Computed values

[DFT (LDA)] Y2Au2MgSn [P3m1, #156]: density of states within about 0.2 eV of the Fermi level = 0.832 states/eV per atom
[LDA (VWN)] beta-diplatinum silicide: density of states within about 0.2 eV of the Fermi level = 0.206 states/eV per atom
[SCAN] InAuP2 [P-4m2, #115]: density of states within about 0.2 eV of the Fermi level = 0.203 states/eV per atom, mean Fermi velocity = 6.689 10⁵ m/s
[DFT (LDA)] Ni3Hg2Ga [P4/mmm, #123], ε_[110] = -0.75%, uniaxial: density of states within about 0.2 eV of the Fermi level = 0.566 states/eV per atom
[DFT-r2SCAN] ordered LaScGe0.5Si0.5 [I4mm, #107]: density of states within about 0.2 eV of the Fermi level = 1.122 states/eV per atom
[DFT-PBEsol] ZrTa3Si4 [Pm, #6], under +1.8% shear between [001] and [010]: density of states within about 0.2 eV of the Fermi level = 0.490 states/eV per atom, energy relative to the unstrained cell = 2.232 meV/atom, shear stress = 2.562 GPa
[DFT-PBEsol] NbW [Cmme, #67]: density of states within about 0.2 eV of the Fermi level = 0.613 states/eV per atom
[WC] TiCrAlC [P-3m1], +2% biaxial strain in the (0001) plane, other dimensions held: density of states within about 0.2 eV of the Fermi level = 0.472 states/eV per atom, energy relative to the unstrained cell = 12.11 meV/atom, mean in-plane stress, positive in tension = 7.515 GPa